Calculations on trigonal BaCaZn2Ga2 in P-3m1, #164 with PBEsol yield a cell volume per atom of 23 Å³ per atom.